With the study of a defect (r²SCAN+rVV10, against HSE06's band edges, with one trapped carrier's self-interaction removed), we obtain for As on the Se site (As_Se) in cubic Sr3GeSe4 in I-43m a defect's formation energy in mid-gap, under the growth that favours it of 0.67 eV.
Calculations on monoclinic Y8(CN2)3N6 in P2_1/m with HSE06 yield a volume of 14.8 Å³/atom.
Calculations on bixbyite aluminum oxide in Ia-3 with GW (G₀W₀@r²SCAN) yield a computed band gap of 8.84 eV. Measurements on Al2O3 (α (sapphire), R-3c) find a band gap of 8.8 eV.
With HSE06, we obtain for hexagonal CsYTe2 in P6_3/mmc a computed band gap of 2.00 eV.
Calculations on orthorhombic W3CoB3 in Cmcm with revTPSS yield a net moment of 0.00 μB/atom.
Calculations on monoclinic PbCdBr4(100) surface in P2/c with r²SCAN+rVV10 yield a surface energy of 0.26 J/m2.
Calculations on monoclinic SrBi2O4 in C2/m with r²SCAN+rVV10 yield a volume of 17.8 Å³/atom.
With HSE06, we obtain for AgNiVO4 in Pnma a computed band gap of 3.46 eV.
Calculations on Ti2Nb2S5 in P63/mmc with r²SCAN+rVV10 yield a volume of 16.4 Å³/atom.
Calculations on monoclinic MgWN2 in P2_1/m with HSE06 yield a net moment of 0.00 μB/atom.
With r²SCAN, we obtain for hexagonal KGaW6Te6 in P-6 a net moment of 0.00 μB/atom.
With r²SCAN, we obtain for trigonal V2Tc in P-3m1 an energy of formation of -0.37 eV/atom.
With r²SCAN+rVV10, we obtain for KNbTe2 in P31m a shear modulus of 26 GPa and a Young's modulus of 65 GPa.
With r²SCAN, we obtain for orthorhombic Sc2ZrGa in Pnma an energy of formation of -0.32 eV/atom.
With r²SCAN+rVV10, we obtain for orthorhombic BaSrSi2N4 in Pbcm a density of 4.88 g/cm³, an energy above competing phases of 7 meV/atom and a cohesive energy of 5.57 eV/atom.
With r²SCAN, we obtain for CsCl-type magnesium oxide(100) surface (remark: perhaps lowered by a distortion) a surface energy of 4.12 J/m2. Experiment gives MgO (Fm-3m) a surface energy of 1.15 J/m² ((100) face, 293 K, effective fracture surface energy, may include plastic work, cleavage).
With r²SCAN, we obtain for 4H-barium germanate(10-12) surface in P6_3/mmc an ionization energy of 5.19 eV.
With r²SCAN, we obtain for monoclinic NaLiAl2TiSi3O12 in P2_1 a share of the equilibrium shape on its main form of face of 76 %.
Calculations on rhombohedral LuHf2Os6 in R-3m with r²SCAN yield a volume of 16.8 Å³/atom.
With DD-RSH-CAM with spin-orbit coupling, we obtain for trigonal Cs3Bi7O9Te3 in P-3 a computed band gap of 2.26 eV.
Calculations on cubic aluminum antimonide (AlSb) in F-43m with r²SCAN yield an electronic permittivity by r2SCAN of 10.15. Measurements on AlSb (F-43m) find an electronic permittivity of 10.2 (optical dielectric constant).
With r²SCAN, we obtain for orthorhombic stannous fluoride (SnF2) in Pbcn a density of 3.84 g/cm³, an energy above competing phases of 20 meV/atom and a cohesive energy of 4.06 eV/atom. In the lab, SnF2 (C2/c) shows a cohesive energy of 3.81 eV per atom (heats of formation). In the lab, SnF2 (monoclinic, C2/c) shows a density of 4.87 g/cm³ (single crystal).
With r²SCAN, we obtain for orthorhombic RhIrSb in Pnma a volume of 16.1 Å³/atom.
With optB86b-vdW, we obtain for monoclinic ZrSe2S in P2_1/m a computed least direct gap of 0.45 eV.